DFT results

At the ωB97X-D3(BJ) level, gaseous CH3F⁺ (doublet, cation of: fluoromethane) shows a maximum H–C–H valence angle of 118 degrees.